DFT results

formula	space group	functional	calculated band gap [eV]
Rb2AgYF6	Fm-3m	HSE06 hybrid DFT	4.81
Pb4HgSeTe4	I4/mmm	SCAN	0.17